First-principles data

Ba2Ga4PSe7 in C222 (close pair) was studied in r2SCAN+D3(BJ)-ATM (remark: doubtful: it includes the strain energy of another functional's geometry), where its E(pair) − E(isolated defects) equals 0.006 eV.